First-principles data

compound; space group; theory; calculated least direct gap [eV]; calculated band gap with spin-orbit coupling [eV]
CsK4BaMg8Ga8(NO)F48·2H2O; P1; HSE06; 2.72; 2.72